NaLiHgF6 in P312 was studied in TPSS, where its calculated electronic band gap equals 0.00 eV.

Zn3GeN in Pm-3m, #221 was studied in r²SCAN, where its formation energy per atom equals 0.38 eV/atom.